HoH3 (space group P-3c1), holes
functional: r²SCAN + SOC
remark: The undoped crystal's own electrons and holes change the coefficient by 10 μV/K or more up to 10¹⁹ per cm³ at 300 K, up to 10¹⁹ at 600 K and up to 10²⁰ at 900 K, and the second set's often at heavier doping and lower temperature too. Those values hang on the gap, and on giving electrons and holes the same relaxation time. r2SCAN usually makes a gap too narrow. In the DFT code and without spin-orbit coupling, HSE06 gives these bands a gap of 0.18 eV
thermopower S with 1e+18 carriers/cm³ at 300 K: 16 μV K⁻¹
thermopower S with 1e+19 carriers/cm³ at 300 K: 61 μV K⁻¹
thermopower S with 1e+20 carriers/cm³ at 300 K: 47 μV K⁻¹

AgCuZrTe<sub>3</sub> (space group C2/m), n-type conduction
functional: HSE06 + SOC
thermopower S with 1e+18 carriers/cm³ at 300 K: -575 μV K⁻¹
thermopower S with 1e+19 carriers/cm³ at 300 K: -376 μV K⁻¹
thermopower S with 1e+20 carriers/cm³ at 300 K: -180 μV K⁻¹
thermopower S with 1e+21 carriers/cm³ at 300 K: -21 μV K⁻¹

ZnPtF<sub>6</sub> (space group R-3), n-type conduction
functional: r²SCAN + SOC
thermopower S with 1e+18 carriers/cm³ at 300 K: -722 μV K⁻¹
thermopower S with 1e+19 carriers/cm³ at 300 K: -524 μV K⁻¹
thermopower S with 1e+20 carriers/cm³ at 300 K: -327 μV K⁻¹
thermopower S with 1e+21 carriers/cm³ at 300 K: -143 μV K⁻¹

Ba<sub>2</sub>MgSeO<sub>6</sub> (space group Fm-3m), free holes
functional: HSE06 + SOC
thermopower S with 1e+18 carriers/cm³ at 300 K: 744 μV K⁻¹
thermopower S with 1e+19 carriers/cm³ at 300 K: 546 μV K⁻¹
thermopower S with 1e+20 carriers/cm³ at 300 K: 350 μV K⁻¹
thermopower S with 1e+21 carriers/cm³ at 300 K: 165 μV K⁻¹

ordered AuSe<sub>0.5</sub>S<sub>0.5</sub> (space group Cm), n-type conduction
functional: HSE06 + SOC
thermopower S with 1e+18 carriers/cm³ at 300 K: -427 μV K⁻¹
thermopower S with 1e+19 carriers/cm³ at 300 K: -238 μV K⁻¹
thermopower S with 1e+20 carriers/cm³ at 300 K: -92 μV K⁻¹
thermopower S with 1e+21 carriers/cm³ at 300 K: -21 μV K⁻¹

BeZnSn2As4 (space group I-42m), holes
functional: r²SCAN + SOC
remark: The undoped crystal's own electrons and holes change the coefficient by 10 μV/K or more up to 10¹⁸ per cm³ at 600 K and up to 10¹⁹ at 900 K, and the second set's often at heavier doping and lower temperature too. Those values, of which some even have their sign reversed, hang on the gap, and on giving electrons and holes the same relaxation time. r2SCAN usually makes a gap too narrow. HSE06 gives these bands a gap of 0.73 eV
thermopower S with 1e+18 carriers/cm³ at 300 K: 322 μV K⁻¹
thermopower S with 1e+19 carriers/cm³ at 300 K: 182 μV K⁻¹
thermopower S with 1e+20 carriers/cm³ at 300 K: 92 μV K⁻¹
thermopower S with 1e+21 carriers/cm³ at 300 K: 39 μV K⁻¹

Sr2ZnF6 (space group Cmce), electrons
functional: HSE06 + SOC
thermopower S with 1e+18 carriers/cm³ at 300 K: -430 μV K⁻¹
thermopower S with 1e+19 carriers/cm³ at 300 K: -237 μV K⁻¹
thermopower S with 1e+20 carriers/cm³ at 300 K: -82 μV K⁻¹
thermopower S with 1e+21 carriers/cm³ at 300 K: -19 μV K⁻¹

MgCd<sub>2</sub>Se<sub>3</sub> (space group Imm2), n-type conduction
functional: r²SCAN + SOC
thermopower S with 1e+18 carriers/cm³ at 300 K: -254 μV K⁻¹
thermopower S with 1e+19 carriers/cm³ at 300 K: -94 μV K⁻¹
thermopower S with 1e+20 carriers/cm³ at 300 K: -25 μV K⁻¹